Calculated properties

1. Rh2TiGa (space group I4/mmm): r²SCAN product of resistivity and electron mean free path along the least favourable axis 138 ×10⁻¹⁶ Ω m²
2. Ba1 La2 O4 (space group Cmcm, No. 63): r²SCAN ΔE(VB1–VB2) 0.08 eV
3. Eu1 Pb2 Pd1 (space group Cmcm, No. 63): r²SCAN C44 12.6 GPa, C55 44.3 GPa, C66 15.2 GPa
4. ordered Hf1.5Zr0.5Rh (space group P4mm, No. 99): r²SCAN Bader partial charge averaged over Rh sites -1.63 e